Computed values

| formula | symmetry | system | method | mean nearest-neighbor separation [Å] | film thickness (nucleus to nucleus) [Å] | shortest nearest-neighbor distance [Å] |
|---|---|---|---|---|---|---|
| ordered Mg$_{0.5}$Zn$_{0.5}$S | P3m1, No. 156 | (11-20) facet, 5.8 Å film | HSE06 | 2.317 | 4.194 | 2.249 |
| TiW$_2$ | I4/mmm, No. 139 | (001) facet, 4.7 Å film | r2SCAN | 2.568 | 2.563 | 2.563 |